Compound & Case & Functional & Average displacement of first-nearest-neighbor atoms away from the defect site [Å] & Displacement d_max of the most displaced host atom [Å] \\
\hline
rutile-type RhO2 & V_Rh^0, calculated in a cell of 24 atoms & r2SCAN & 0.079 & 0.111 \\